Calculated properties

GLLB-SC predicts that As1 Nb2 O10 Ta1 [Pm, #6] (P = 4 GPa) has a calculated band gap of 1.85 eV. DFT (PBEsol) predicts that Ca3 La1 O12 Ta3 [R3m, #160] has a calculated band gap of 3.12 eV. HSE06 hybrid DFT gives a sheet of Ge1 S2 Se2 Sn1 a calculated band gap of 1.11 eV. DFT (PBEsol) predicts that Cd1 S2 Zn1 [P3m1, #156] (under biaxial strain of -2% in the (11$\bar{2}$0) plane) has a calculated band gap of 1.34 eV. DFT (PBEsol) gives Li1 Na1 Te2 [P6$_3$/mmc, #194] a calculated band gap of 0.00 eV. WC gives LaLuO3 [P3m1] (+1% biaxial strain in the (0001) plane) a calculated band gap of 3.65 eV. When unstrained LaLuO3 (perovskite, Pnma) is measured, the optical gap is 5.6 eV. DFT (PBE) gives ZrMoGeSi3 [Amm2] (-0.75% uniaxial strain along [100]) a calculated band gap of 0.00 eV. GLLB-SC gives Ga3 In1 Se4 [Cm, #8] (under biaxial strain of -0.8% in the (100) plane) a calculated band gap of 1.66 eV.